Simulation summary

Ho3InN (Pm-3m, #221) was studied in r2SCAN, where its DOS(EF) equals 0.36 per eV per atom.
Within r2SCAN, FePd5Au6 (Immm) is found to have a DOS(EF) of 0.50 per eV per atom.
NiPdCuSb (F-43m, #216) was studied in r2SCAN, where its DOS(EF) equals 0.45 per eV per atom.
Ca3Ni3Ge (Cmcm, #63) was studied in r2SCAN, where its DOS(EF) equals 0.73 per eV per atom.
Within r2SCAN, TaW2Mo (Pmmm) is found to have a DOS(EF) of 0.37 per eV per atom.
MgMnNi4 (F-43m, #216) was studied in r2SCAN, where its DOS(EF) equals 0.74 per eV per atom.
Within r2SCAN, RhAuSn4 (Pbam) is found to have a DOS(EF) of 0.32 per eV per atom.
Within r2SCAN, ZrNi15In4 (P4/mmm, #123) is found to have a DOS(EF) of 0.69 per eV per atom.
Within r2SCAN, ZrPdCuIn (F-43m, #216) is found to have a DOS(EF) of 0.37 per eV per atom.
Within r2SCAN, Pt4AuZn (P4/mmm, #123) is found to have a DOS(EF) of 0.62 per eV per atom.
Within r2SCAN, Sc5MgRu4 (P4/mmm) is found to have a DOS(EF) of 0.53 per eV per atom.
La3Ir4Sn13 (Pm-3n) was studied in r2SCAN, where its DOS(EF) equals 0.35 per eV per atom.
Within r2SCAN, Sc3Rh5Pd2P2 (I4/mmm, #139) is found to have a DOS(EF) of 0.52 per eV per atom.
Pt5CuZn6 (P2/m) was studied in r2SCAN, where its DOS(EF) equals 0.20 per eV per atom.
Within r2SCAN, Sc2Ti2SbAs (I4mm) is found to have a DOS(EF) of 0.56 per eV per atom.
Hf2NiSb (P2_1/m, #11) was studied in r2SCAN, where its DOS(EF) equals 0.68 per eV per atom.